DFT results

Crystal; Symmetry; Case; Theory; Remark; Result
TaC; Fm-3m; Mo migration by the vacancy mechanism, on Ta's site, paired with a vacancy of Ta, rich limits set by the pure elements or spontaneous vacancies, ignoring other compounds; DFT (r2SCAN); "this method missed its lab check; a lower path may be missing; diffusion in real samples may be far faster"; "activation energy of diffusion with equilibrium vacancies, Ta-rich 7.47 eV; activation energy of diffusion with equilibrium vacancies, C-rich 6.84 eV"
Mo2C; Pbcn, #60; Cu diffusion via vacancies, substituting for Mo, with an Mo vacancy partner, cell setting a < c < b, rich conditions bounded by the elemental phases or by spontaneous vacancy formation, other compounds neglected; PBEsol on r2SCAN geometries; "the same calculation in r2SCAN missed its lab check; diffusion in real samples may be far faster"; "activation energy of diffusion with equilibrium vacancies, Mo-rich 5.53 eV; activation energy of diffusion with equilibrium vacancies, C-rich 5.23 eV"